Calculated properties

Formula & System & Theory & Remark & Result \\
\hline
gaseous GeMe(NMe2) & name: (dimethylamido)(methyl)germanium & G0W0@ωB97X-D3(BJ)//ωB97X-D3(BJ) & - & binding energy of occupied level 7 (counted from the highest, with levels of like energy grouped) 15.3 eV; binding energy of occupied level 8 (counted from the highest, with levels of like energy grouped) 15.6 eV; binding energy of occupied level 9 (counted from the highest, with levels of like energy grouped) 16.8 eV \\
gaseous SiF3(OMe) & name: trifluoro(methoxy)silane & G0W0@ωB97X-D3(BJ)//ωB97X-D3(BJ) & - & binding energy of occupied level 7 (counted from the highest, with levels of like energy grouped) 17.0 eV; binding energy of occupied level 8 (counted from the highest, with levels of like energy grouped) 18.4 eV; binding energy of occupied level 9 (counted from the highest, with levels of like energy grouped) 18.5 eV \\
gaseous Si(CF3)3 & name: tris(trifluoromethyl)silicon & G0W0@ωB97X-D3(BJ)//ωB97X-D3(BJ) & not checked against measurements & binding energy of occupied level 7 (counted from the highest, with levels of like energy grouped) 16.5 eV; binding energy of occupied level 8 (counted from the highest, with levels of like energy grouped) 17.4 eV; binding energy of occupied level 9 (counted from the highest, with levels of like energy grouped) 20.0 eV; binding energy of occupied level 10 (counted from the highest, with levels of like energy grouped) 20.7 eV; binding energy of occupied level 11 (counted from the highest, with levels of like energy grouped) 21.6 eV; binding energy of occupied level 12 (counted from the highest, with levels of like energy grouped) 24.0 eV \\
gaseous IrCl(CO)2 & name: dicarbonylchloroiridium & G0W0@ωB97X-D3(BJ)//ωB97X-D3(BJ) & not checked against measurements & binding energy of occupied level 7 (counted from the highest, with levels of like energy grouped) 13.6 eV; binding energy of occupied level 8 (counted from the highest, with levels of like energy grouped) 16.4 eV; binding energy of occupied level 9 (counted from the highest, with levels of like energy grouped) 16.9 eV; binding energy of occupied level 10 (counted from the highest, with levels of like energy grouped) 17.6 eV; binding energy of occupied level 11 (counted from the highest, with levels of like energy grouped) 19.8 eV; binding energy of occupied level 12 (counted from the highest, with levels of like energy grouped) 20.4 eV \\
gaseous MoO2I2 & name: diiododioxomolybdenum & G0W0@ωB97X-D3(BJ)//ωB97X-D3(BJ) & not checked against measurements & binding energy of occupied level 7 (counted from the highest, with levels of like energy grouped) 12.3 eV; binding energy of occupied level 8 (counted from the highest, with levels of like energy grouped) 13.6 eV; binding energy of occupied level 9 (counted from the highest, with levels of like energy grouped) 14.0 eV; binding energy of occupied level 10 (counted from the highest, with levels of like energy grouped) 14.5 eV; binding energy of occupied level 11 (counted from the highest, with levels of like energy grouped) 14.9 eV; binding energy of occupied level 12 (counted from the highest, with levels of like energy grouped) 15.3 eV \\
gaseous Pd(OH) & name: hydroxopalladium & G0W0@ωB97X-D3(BJ)//ωB97X-D3(BJ) & not checked against measurements & binding energy of occupied level 7 (counted from the highest, with levels of like energy grouped) 11.4 eV; binding energy of occupied level 8 (counted from the highest, with levels of like energy grouped) 11.6 eV; binding energy of occupied level 9 (counted from the highest, with levels of like energy grouped) 12.2 eV; binding energy of occupied level 10 (counted from the highest, with levels of like energy grouped) 14.8 eV; binding energy of occupied level 11 (counted from the highest, with levels of like energy grouped) 28.5 eV \\
gaseous Rh(OMe)2 & name: dimethoxorhodium & G0W0@ωB97X-D3(BJ)//ωB97X-D3(BJ) & not checked against measurements & binding energy of occupied level 7 (counted from the highest, with levels of like energy grouped) 10.6 eV; binding energy of occupied level 8 (counted from the highest, with levels of like energy grouped) 10.8 eV; binding energy of occupied level 9 (counted from the highest, with levels of like energy grouped) 12.1 eV; binding energy of occupied level 10 (counted from the highest, with levels of like energy grouped) 13.2 eV; binding energy of occupied level 11 (counted from the highest, with levels of like energy grouped) 14.8 eV; binding energy of occupied level 12 (counted from the highest, with levels of like energy grouped) 15.3 eV \\
gaseous Hguan & name: N,N'-diisopropyl-N'',N''-dimethylguanidine & G0W0@ωB97X-D3(BJ)//ωB97X-D3(BJ) & - & binding energy of occupied level 7 (counted from the highest, with levels of like energy grouped) 12.7 eV; binding energy of occupied level 8 (counted from the highest, with levels of like energy grouped) 12.8 eV; binding energy of occupied level 9 (counted from the highest, with levels of like energy grouped) 13.2 eV; binding energy of occupied level 10 (counted from the highest, with levels of like energy grouped) 13.5 eV; binding energy of occupied level 11 (counted from the highest, with levels of like energy grouped) 13.6 eV; binding energy of occupied level 12 (counted from the highest, with levels of like energy grouped) 13.9 eV \\